With DFT (r2SCAN), we obtain for Nb4N3 (R-3m, no. 166) an average DOS within approximately ±0.2 eV of the Fermi level of 0.432 states/eV per atom.
Calculations on Ba4Sr6NiPd (Pmmm, no. 47) with MACE-MPA-0 (machine-learned potential) yield an arithmetic mean of the Voigt and Reuss shear moduli of 7.88 GPa, a VRH Young's modulus of 19.99 GPa, a Poisson's ratio from the Hill-averaged bulk and shear moduli of 0.268, an aggregate compressional wave velocity VP of 2.675 km s⁻¹, an aggregate shear-wave velocity VS of 1.507 km s⁻¹ and a Debye temperature from elastic constants of 136.0 K.